formula, space group, functional, remark, energy of mixing from Pb2AuI7 and Sn2AuI7 in the P-1 structure [meV/atom]
SnPbAuI7, "P1, No. 1", HSE06, doubtful: it includes the strain energy of another functional's geometry, -1.490